First-principles data

rock-salt GaN co-doped with 16.7 at.% Be and 16.7 at.% Si (cation basis), fully relaxed, single Ga32Be8Si8N48 SQS / PBEsol (remark: the same calculation in r2SCAN+rVV10 missed its lab check) / energy above the wurtzite phase: 811.2 meV per formula unit
zb-Al0.67Sc0.33N:Ca,Si with Ca on 8.33% and Si on 8.33% of cation sites, fully relaxed, single Al24Sc16Si4Ca4N48 SQS / r2SCAN (remark: not checked against measurements) / energy above the wurtzite phase: 87.3 meV per formula unit
rock-salt GaN co-doped with 16.7 at.% Be and 16.7 at.% Zr (cation basis), fully relaxed, single Ga32Be8Zr8N48 SQS / LDA (remark: the same calculation in r2SCAN+rVV10 missed its lab check) / energy above the wurtzite phase: 526.3 meV per formula unit
zb-AlN:Ga,Y with Ga on 8.33% and Y on 8.33% of cation sites, fully relaxed, single Al40Ga4Y4N48 SQS / LDA (remark: not checked against measurements) / energy above the wurtzite phase: 49.3 meV per formula unit
zb-ZnO:Li,Sc with Li on 16.7% and Sc on 16.7% of cation sites, fully relaxed, single Zn32Li8Sc8O48 SQS / PBEsol (remark: not checked against measurements) / energy above the wurtzite phase: 15.3 meV per formula unit
zb-GaN:Be,Hf with Be on 16.7% and Hf on 16.7% of cation sites, fully relaxed, single Ga32Be8Hf8N48 SQS / LDA (remark: not checked against measurements; sensitive to the k-mesh or electronic state) / energy above the wurtzite phase: 18.6 meV per formula unit
Mg-Ta co-doped h-BN-like GaN (16.7% Mg, 8.33% Ta of cation sites), constrained to be planar, fully relaxed, single Ga36Mg8Ta4N48 SQS / r2SCAN (remark: not checked against measurements) / energy above the wurtzite phase: 329.5 meV per formula unit
NaCl-type Al0.67Sc0.33N with titanium substituting for 8.33% of the cations and carbon for 8.33% of the anions, fully relaxed, single Al28Sc16Ti4C4N44 SQS / r2SCAN (remark: the same calculation in r2SCAN+rVV10 missed its lab check; sensitive to the k-mesh or electronic state) / energy above the wurtzite phase: 109.8 meV per formula unit
zb-AlN:Ca,Sn with Ca on 8.33% and Sn on 8.33% of cation sites, fully relaxed, single Al40Ca4Sn4N48 SQS / r2SCAN+rVV10 (remark: not checked against measurements) / energy above the wurtzite phase: 36.9 meV per formula unit
cubic zinc-blende GaN with 4.17% of the cations substituted by Fe, fully relaxed, single Ga46Fe2N48 SQS / HSE06 on r2SCAN+rVV10 geometries (remark: not checked against measurements) / energy above the wurtzite phase: 19.0 meV per formula unit
layered hexagonal (held flat) AlN with Sr on 12.5% of the cation sites and Ti on 12.5% of the cation sites, stress-free, one quasi-random Al36Sr6Ti6N48 cell / r2SCAN (remark: not checked against measurements) / energy above the wurtzite phase: 223.8 meV per formula unit
rock salt GaN with Mg on 8.33% of the cation sites and Ge on 8.33% of the cation sites, stress-free, one quasi-random Ga40Mg4Ge4N48 cell / r2SCAN (remark: the same calculation in r2SCAN+rVV10 missed its lab check) / energy above the wurtzite phase: 811.4 meV per formula unit
layered hexagonal (held flat) AlN with Be on 4.17% of the cation sites and Ge on 4.17% of the cation sites, stress-free, one quasi-random Al44Be2Ge2N48 cell / HSE06 on r2SCAN+rVV10 geometries (remark: not checked against measurements) / energy above the wurtzite phase: 244.6 meV per formula unit
layered hexagonal (held flat) AlN with C on 4.17% of the anion sites and O on 4.17% of the anion sites, Al48C2N44O2 cell at its equilibrium lattice parameters / r2SCAN+rVV10 (remark: not checked against measurements) / energy above the wurtzite phase: 203.2 meV per formula unit
ZnO in the zinc blende structure with sodium occupying 8.33% of the cation sites and compensating vacancies at 4.17% of the oxygen sites, fully relaxed, single Zn44Na4O46 SQS / r2SCAN+rVV10 (remark: not checked against measurements) / energy above the wurtzite phase: 19.0 meV per formula unit
layered hexagonal (held flat) GaN with Zn on 4.17% of the cation sites and Ge on 4.17% of the cation sites, stress-free, one quasi-random Ga44Zn2Ge2N48 cell / r2SCAN (remark: not checked against measurements) / energy above the wurtzite phase: 486.0 meV per formula unit
Sr-Ti co-doped h-BN-like GaN (4.17% Sr, 4.17% Ti of cation sites), constrained to be planar, fully relaxed, single Ga44Sr2Ti2N48 SQS / r2SCAN+rVV10 (remark: not checked against measurements) / energy above the wurtzite phase: 440.8 meV per formula unit
rock-salt GaN co-doped with 6.25 at.% Mg and 2.08 at.% Mo (cation basis), fully relaxed, single Ga44Mg3MoN48 SQS / r2SCAN+rVV10 (remark: this method missed its lab check) / energy above the wurtzite phase: 760.1 meV per formula unit
magnesium-doped ZnS, hexagonal BN-like polymorph with planarity enforced, 16.7% cation-site doping, fully relaxed, single Zn40Mg8S48 SQS / PBEsol (remark: not checked against measurements) / energy above the wurtzite phase: 286.6 meV per formula unit
rock salt-type ZnS:Mg (25% of cations), fully relaxed, single Zn36Mg12S48 SQS / HSE06 on r2SCAN+rVV10 geometries (remark: the same calculation in r2SCAN+rVV10 missed its lab check) / energy above the wurtzite phase: 464.0 meV per formula unit
rock-salt ZnO co-doped with 4.17 at.% Li and 4.17 at.% Y (cation basis), fully relaxed, single Zn44Li2Y2O48 SQS / PBEsol (remark: the same calculation in r2SCAN+rVV10 missed its lab check) / energy above the wurtzite phase: 176.7 meV per formula unit
Li-doped rocksalt ZnO with 4.17% cation substitution and charge-compensating vacancies on 2.08% of the oxygen sites, fully relaxed, single Zn46Li2O47 SQS / HSE06 on r2SCAN+rVV10 geometries (remark: the same calculation in r2SCAN+rVV10 missed its lab check) / energy above the wurtzite phase: 229.9 meV per formula unit
layered hexagonal (held flat) Al0.67Sc0.33N with As on 8.33% of the anion sites, stress-free, one quasi-random Al32Sc16N44As4 cell / r2SCAN (remark: not checked against measurements) / energy above the wurtzite phase: 217.3 meV per formula unit
zb-AlN:In,La with In on 12.5% and La on 12.5% of cation sites, fully relaxed, single Al36In6La6N48 SQS / PBEsol (remark: not checked against measurements) / energy above the wurtzite phase: 46.4 meV per formula unit
rock-salt GaN co-doped with 4.17 at.% Be and 4.17 at.% Hf (cation basis), fully relaxed, single Ga44Be2Hf2N48 SQS / r2SCAN+rVV10 (remark: this method missed its lab check) / energy above the wurtzite phase: 805.6 meV per formula unit
zinc-blende-phase Al0.75Sc0.25N alloyed with As on 4.17% of the anion sublattice, fully relaxed, single Al36Sc12N46As2 SQS / HSE06 on r2SCAN+rVV10 geometries (remark: not checked against measurements) / energy above the wurtzite phase: 108.8 meV per formula unit
In-La co-doped h-BN-like AlN (16.7% In, 16.7% La of cation sites), constrained to be planar, fully relaxed, single Al32In8La8N48 SQS / PBEsol (remark: not checked against measurements) / energy above the wurtzite phase: 286.0 meV per formula unit
cubic zinc-blende ZnS with 16.7% of the cations substituted by Cd, fully relaxed, single Zn40Cd8S48 SQS / r2SCAN (remark: not checked against measurements) / energy above the wurtzite phase: -3.9 meV per formula unit
cubic (zinc blende) Al0.67Sc0.33N with 4.17% cation substitution by Si and 4.17% anion substitution by C, fully relaxed, single Al30Sc16Si2C2N46 SQS / r2SCAN+rVV10 (remark: not checked against measurements) / energy above the wurtzite phase: 102.9 meV per formula unit
Sr-Sn co-doped h-BN-like GaN (4.17% Sr, 4.17% Sn of cation sites), constrained to be planar, fully relaxed, single Ga44Sr2Sn2N48 SQS / r2SCAN+rVV10 (remark: not checked against measurements) / energy above the wurtzite phase: 455.5 meV per formula unit
zinc blende ZnO with Mn on 8.33% of the cation sites, stress-free, one quasi-random Zn44Mn4O48 cell / r2SCAN+rVV10 (remark: not checked against measurements; a structure has almost no gap, so the k-mesh may be too coarse) / energy above the wurtzite phase: 16.5 meV per formula unit
cubic zinc-blende ZnO with 16.7% of the cations substituted by Mn, fully relaxed, single Zn40Mn8O48 SQS / HSE06 on r2SCAN+rVV10 geometries (remark: not checked against measurements; a structure has almost no gap, so the k-mesh may be too coarse; an electronic state is unsure) / energy above the wurtzite phase: 23.6 meV per formula unit